Computed values

amorphous indium gallium zinc oxide with an atomic ratio of In:Ga:Zn = 2:3:1, O atom (bonded to 1 In and 2 Ga; 2.60 Å from the defect) at an O vacancy (charge 0; the missing O was bonded to 1 In and 2 Ga; nearest metals Ga at 1.4 Å, Ga at 1.7 Å, In at 2.3 Å, Ga at 3.5 Å and Zn at 3.6 Å)
functional: LAK on r2SCAN geometries
remark: such values missed their lab check; a learned potential made the glass
nuclear quadrupole coupling constant C_Q of ¹⁷O: 5.26 MHz

amorphous InGaZnO4, O atom (bonded to 2 In, 1 Ga and 1 Zn; 2.94 Å from the defect) at an O vacancy holding one H (charge +1; as H on metal; the missing O was bonded to 3 In and 1 Zn; nearest metals Zn at 2.1 Å, In at 2.1 Å, In at 2.6 Å, In at 2.8 Å and Ga at 3.0 Å)
functional: r2SCAN
remark: such values missed their lab check; a learned potential made the glass; the structure isn't a minimum in HSE06
nuclear quadrupole coupling constant C_Q of ¹⁷O: 2.15 MHz
quadrupolar asymmetry: 0.20

amorphous indium gallium zinc oxide with an atomic ratio of In:Ga:Zn = 1:1:4, O atom (bonded to 1 In and 3 Zn; 3.68 Å from the defect) at an O vacancy holding one H (charge -1; as H on metal; the missing O was bonded to 2 Ga and 1 Zn; nearest metals Ga at 1.8 Å, Zn at 1.9 Å, Ga at 2.7 Å, Ga at 3.1 Å and Ga at 3.4 Å)
functional: r2SCAN
remark: such values missed their lab check; a learned potential made the glass; it may ionize in a larger cell; metals trap two of the electrons, and in HSE06 such forms are almost never as stable as charge +1
nuclear quadrupole coupling constant C_Q of ¹⁷O: 3.32 MHz
quadrupolar asymmetry: 0.74

amorphous indium-zinc oxide (1:1 In:Zn), O atom (bonded to 2 In and 2 Zn; 1.68 Å from the defect) at interstitial H (charge +1; as a hydroxyl; nearest metals In at 2.6 Å, Zn at 2.6 Å, In at 2.7 Å, In at 2.9 Å and In at 3.0 Å)
functional: LAK on r2SCAN geometries
remark: such values missed their lab check; a learned potential made the glass; includes a lasting rearrangement of the glass
nuclear quadrupole coupling constant C_Q of ¹⁷O: -2.80 MHz

amorphous gallium-zinc oxide (5:1 Ga:Zn), O atom (bonded to 2 Ga and 1 Zn; to 3 Ga and 1 Zn without the defect; 2.62 Å from the defect) at interstitial H (charge -1; as H on metal; nearest metals Ga at 1.6 Å, Ga at 2.5 Å, Ga at 2.8 Å, Ga at 3.0 Å and Ga at 3.3 Å)
functional: r2SCAN
remark: such values missed their lab check; a learned potential made the glass; usually not the lowest form at this charge
nuclear quadrupole coupling constant C_Q of ¹⁷O: 4.99 MHz
quadrupolar asymmetry: 0.42

amorphous In-Ga-Zn oxide (In:Ga:Zn = 3:1:2), O atom (bonded to 2 In and 1 Ga at 1.82 to 2.12 Å), defect-free, quenched sample 1
functional: HSE06 on r2SCAN geometries
remark: such values missed their lab check; a learned potential made the glass
nuclear quadrupole coupling constant C_Q of ¹⁷O: 5.66 MHz

amorphous In-Ga-Zn oxide (In:Ga:Zn = 1:4:1), O atom (bonded to 3 Ga; 2.73 Å from the defect) at interstitial H (charge -1; as H on metal; nearest metals Ga at 1.6 Å, Ga at 1.7 Å, Ga at 2.9 Å, Ga at 3.1 Å and Ga at 3.2 Å)
functional: HSE06 on r2SCAN geometries
remark: such values missed their lab check; a learned potential made the glass; usually not the lowest form at this charge
nuclear quadrupole coupling constant C_Q of ¹⁷O: 4.71 MHz

amorphous indium gallium zinc oxide with an atomic ratio of In:Ga:Zn = 1:3:6, O atom (bonded to 1 In and 2 Zn; 2.99 Å from the defect) at an O vacancy (charge 0; the missing O was bonded to 1 In, 2 Ga and 1 Zn; nearest metals Ga at 1.7 Å, Ga at 1.7 Å, Zn at 1.8 Å, In at 2.7 Å and Ga at 3.2 Å)
functional: HSE06 on r2SCAN geometries
remark: such values missed their lab check; a learned potential made the glass; the sign means little, as η is near 1
nuclear quadrupole coupling constant C_Q of ¹⁷O: -3.68 MHz

amorphous Ga2O3, O atom (bonded to 3 Ga; 1.99 Å from the defect) at interstitial H (charge +1; as a hydroxyl; nearest metals Ga at 2.5 Å, Ga at 2.7 Å, Ga at 2.8 Å, Ga at 2.8 Å and Ga at 2.8 Å)
functional: HSE06 on r2SCAN geometries
remark: such values missed their lab check; a learned potential made the glass
nuclear quadrupole coupling constant C_Q of ¹⁷O: 4.49 MHz

amorphous indium gallium zinc oxide with an atomic ratio of In:Ga:Zn = 10:1:1, O atom (bonded to 3 In and 1 Zn; 3.89 Å from the defect) at an O vacancy holding two H (charge +2; as one H on metal and a hydroxyl; the missing O was bonded to 3 In and 1 Zn; nearest metals In at 1.9 Å, In at 2.3 Å, Zn at 2.6 Å, In at 2.8 Å and In at 3.4 Å)
functional: r2SCAN
remark: such values missed their lab check; a learned potential made the glass
nuclear quadrupole coupling constant C_Q of ¹⁷O: -1.19 MHz
quadrupolar asymmetry: 0.83

amorphous In-Ga oxide (In:Ga = 1:5), O atom (neighbours Ga at 1.84 Å (which has 5 O), Ga at 1.88 Å (5 O), Ga at 1.95 Å (4 O); 2.47 Å from the defect) at an O vacancy holding one H (charge -1; as H on metal; the missing O was bonded to 3 Ga; nearest metals Ga at 2.1 Å, Ga at 2.2 Å, Ga at 2.3 Å, Ga at 3.1 Å and Ga at 3.7 Å)
functional: HSE06 on r2SCAN geometries
remark: such values missed their lab check; a learned potential made the glass; metals trap two of the electrons, and in HSE06 such forms are almost never as stable as charge +1; includes a lasting rearrangement of the glass
nuclear quadrupole coupling constant C_Q of ¹⁷O: 6.23 MHz
quadrupolar asymmetry: 0.16

amorphous gallium-zinc oxide (2:1 Ga:Zn), O atom (bonded to 2 Ga and 1 Zn; to 3 Ga and 1 Zn without the defect; 3.86 Å from the defect) at interstitial H (charge +1; as a hydroxyl; nearest metals Zn at 2.3 Å, Ga at 2.4 Å, Zn at 2.6 Å, Zn at 2.8 Å and Ga at 3.1 Å)
functional: HSE06 on r2SCAN geometries
remark: such values missed their lab check; a learned potential made the glass
nuclear quadrupole coupling constant C_Q of ¹⁷O: -3.57 MHz

amorphous indium gallium zinc oxide with an atomic ratio of In:Ga:Zn = 1:1:2, O atom (bonded to 3 In and 1 Zn at 1.97 to 2.30 Å), defect-free, melt-quenched sample 2
functional: r2SCAN
remark: such values missed their lab check; a learned potential made the glass
nuclear quadrupole coupling constant C_Q of ¹⁷O: 2.88 MHz
quadrupolar asymmetry: 0.74

amorphous indium-zinc oxide (5:1 In:Zn), O atom (bonded to 3 In and 1 Zn; 2.88 Å from the defect) at interstitial H (charge +1; as a hydroxyl; nearest metals Zn at 2.2 Å, In at 2.5 Å, In at 2.5 Å, Zn at 2.7 Å and In at 2.8 Å)
functional: LAK on r2SCAN geometries
remark: such values missed their lab check; a learned potential made the glass
nuclear quadrupole coupling constant C_Q of ¹⁷O: 4.63 MHz

amorphous In2O3, O atom (neighbours In at 2.16 Å (which has 5 O), In at 2.20 Å (5 O), In at 2.22 Å (5 O), In at 2.28 Å (6 O); 2.6 Å from the defect) at an O vacancy (charge +2; the missing O was bonded to 3 In; nearest metals In at 2.2 Å, In at 2.6 Å, In at 2.7 Å, In at 3.4 Å and In at 3.7 Å)
functional: LAK on r2SCAN geometries
remark: such values missed their lab check; a learned potential made the glass; includes a lasting rearrangement of the glass; the sign means little, as η is near 1
nuclear quadrupole coupling constant C_Q of ¹⁷O: -2.57 MHz
quadrupolar asymmetry: 0.93

amorphous In-Ga-Zn oxide (In:Ga:Zn = 4:2:3), O atom (bonded to 1 In, 2 Ga and 1 Zn; to 2 Ga and 1 Zn without the defect; 3.07 Å from the defect) at an O vacancy (charge +2; the missing O was bonded to 2 In, 1 Ga and 1 Zn; nearest metals Zn at 2.0 Å, In at 2.3 Å, In at 2.4 Å, Ga at 2.5 Å and Ga at 2.7 Å)
functional: HSE06 on r2SCAN geometries
remark: such values missed their lab check; a learned potential made the glass
nuclear quadrupole coupling constant C_Q of ¹⁷O: 4.85 MHz

amorphous In-Ga oxide (In:Ga = 1:1), O atom (neighbours Ga at 1.88 Å (which has 3 O), In at 2.12 Å (6 O), In at 2.17 Å (6 O); 3.1 Å from the defect) at an O vacancy (charge 0; the missing O was bonded to 1 In and 2 Ga; nearest metals Ga at 1.5 Å, Ga at 1.6 Å, In at 2.3 Å, In at 3.5 Å and Ga at 3.6 Å)
functional: LAK on r2SCAN geometries
remark: such values missed their lab check; a learned potential made the glass; includes a lasting rearrangement of the glass
nuclear quadrupole coupling constant C_Q of ¹⁷O: 4.67 MHz
quadrupolar asymmetry: 0.75

amorphous indium gallium zinc oxide with an atomic ratio of In:Ga:Zn = 1:3:2, O atom (bonded to 2 Ga and 2 Zn; 2.92 Å from the defect) at an O vacancy holding two H (charge +2; as one H on metal and a hydroxyl; the missing O was bonded to 1 In, 1 Ga and 2 Zn; nearest metals Ga at 1.7 Å, Zn at 2.1 Å, Zn at 2.3 Å, In at 2.8 Å and Ga at 3.5 Å)
functional: LAK on r2SCAN geometries
remark: such values missed their lab check; a learned potential made the glass
nuclear quadrupole coupling constant C_Q of ¹⁷O: 2.72 MHz

amorphous indium gallium zinc oxide with an atomic ratio of In:Ga:Zn = 3:2:1, O atom (bonded to 1 In, 2 Ga and 1 Zn; 3.74 Å from the defect) at an O vacancy holding two H (charge +2; as one H on metal and a hydroxyl; the missing O was bonded to 2 In and 1 Zn; nearest metals In at 1.9 Å, Zn at 2.3 Å, In at 2.6 Å, Ga at 2.9 Å and Ga at 3.3 Å)
functional: HSE06 on r2SCAN geometries
remark: such values missed their lab check; a learned potential made the glass
nuclear quadrupole coupling constant C_Q of ¹⁷O: 3.66 MHz

amorphous gallium-zinc oxide (1:1 Ga:Zn), O atom (bonded to 2 Ga and 1 Zn; 3.45 Å from the defect) at an O vacancy (charge 0; the missing O was bonded to 1 Ga and 2 Zn; nearest metals Ga at 1.4 Å, Zn at 1.6 Å, Zn at 2.2 Å, Ga at 3.1 Å and Ga at 3.5 Å)
functional: HSE06 on r2SCAN geometries
remark: such values missed their lab check; a learned potential made the glass; the sign means little, as η is near 1
nuclear quadrupole coupling constant C_Q of ¹⁷O: 5.13 MHz

amorphous indium-gallium oxide (2:1 In:Ga), O atom (bonded to 3 In and 1 Ga at 2.00 to 2.44 Å), defect-free, melt-quenched sample 2
functional: LAK on r2SCAN geometries
remark: such values missed their lab check; a learned potential made the glass
nuclear quadrupole coupling constant C_Q of ¹⁷O: 2.98 MHz

amorphous In-Ga-Zn oxide (In:Ga:Zn = 1:2:1), O atom (bonded to 1 In, 1 Ga and 1 Zn; 3.34 Å from the defect) at an O vacancy (charge 0; the missing O was bonded to 3 In and 1 Ga; nearest metals In at 1.3 Å, Ga at 2.0 Å, In at 2.4 Å, In at 2.5 Å and Zn at 3.1 Å)
functional: LAK on r2SCAN geometries
remark: such values missed their lab check; a learned potential made the glass
nuclear quadrupole coupling constant C_Q of ¹⁷O: 5.03 MHz

amorphous In-Ga-Zn oxide (In:Ga:Zn = 5:1:3), O atom (bonded to 1 In and 3 Zn; 3.04 Å from the defect) at an O vacancy (charge 0; the missing O was bonded to 2 In, 1 Ga and 1 Zn; nearest metals Ga at 1.8 Å, In at 2.1 Å, In at 2.1 Å, Zn at 2.5 Å and Ga at 3.5 Å)
functional: HSE06 on r2SCAN geometries
remark: such values missed their lab check; a learned potential made the glass
nuclear quadrupole coupling constant C_Q of ¹⁷O: -1.74 MHz

amorphous indium gallium zinc oxide with an atomic ratio of In:Ga:Zn = 3:1:1, O atom (bonded to 1 In and 2 Zn at 1.91 to 2.10 Å), defect-free, melt-quenched sample 3
functional: r2SCAN
remark: such values missed their lab check; a learned potential made the glass
nuclear quadrupole coupling constant C_Q of ¹⁷O: 4.94 MHz
quadrupolar asymmetry: 0.45